K2SnBr6 (space group I4/m), on the lattice of K2GeBr6
functional: DFT-HSE06
calculated smallest direct gap: 2.781 eV
median photon energy of the optical transitions: 9.075 eV

C6H8N8O8 (space group C2/m), at 3 GPa
functional: r2SCAN-L
calculated smallest direct gap: 1.217 eV

beta-BeO, -1% uniaxial strain parallel to [100]
functional: DFT (LDA)
calculated smallest direct gap: 7.281 eV
expt.: unstrained BeO (P63mc): band gap 10.6 eV

tetragonal TiCaO₃, (001) in-plane biaxial strain of -1.5%
functional: DFT-r2SCAN
calculated smallest direct gap: 2.819 eV
expt.: unstrained TiCaO3 (orthorhombic perovskite, Pnma): smallest direct gap 3.5 eV (Gamma-Gamma, approximate)

ZnHgMg₂S₄ (space group #160), using the Cd₂HgZnS₄ cell parameters
functional: DFT-HSE06
calculated smallest direct gap: 1.929 eV

AsCl₅ (space group #14)
functional: LC-ωPBE
calculated smallest direct gap: 8.106 eV

CaAl2Te4 (space group I422), +3% biaxial strain in the (110) plane, other dimensions held
functional: CAM-B3LYP
calculated smallest direct gap: 4.857 eV

Al₃BN₄ (space group #187)
functional: HSEsol
calculated smallest direct gap: 3.473 eV

C₄Br₄S₃ (space group #2), using the C₄Cl₄S₃ cell parameters
functional: HSE06+D3(BJ)
calculated smallest direct gap: 2.510 eV

CdPb₂S₃ (space group #139), (110) in-plane biaxial strain of +1%
functional: DFT-HSE06
calculated smallest direct gap: 1.583 eV
strain-induced change in total energy: 1.577 meV atom⁻¹
average in-plane stress (tensile positive): 0.981 GPa

YRbO₂ (space group #166), under +3.38% shear between [11-20] and [1-100]
functional: DFT-PBEsol
calculated smallest direct gap: 3.648 eV

TaLaSr₂O₆ (space group #148)
functional: AM05
calculated smallest direct gap: 3.952 eV